DFT results

| crystal | case | theory | remark | molecular ΔE_ads (negative for binding) [eV] |
|---|---|---|---|---|
| pristine Mo(110) | Mo(CO)6 adsorbed on a full inhibitor layer of ethanethiol (bound by EtSH → C2H5S* + ½ H2; 5.9 per nm²), lateral cell area: 1.54 nm² | rev-vdW-DF2//r²SCAN+rVV10 | not checked against measurements | -0.38 |
| SiOCH model surface of methylated a-SiO₂ (2.8 Si-CH₃/nm², 1.4 OH/nm²) | pentanenitrile adsorbed, lateral cell area: 1.45 nm² | HSE06-D3(BJ)//r²SCAN+rVV10 | not checked against measurements; one patch of a glass that a learned potential made; the slab may have a lower form | -1.00 |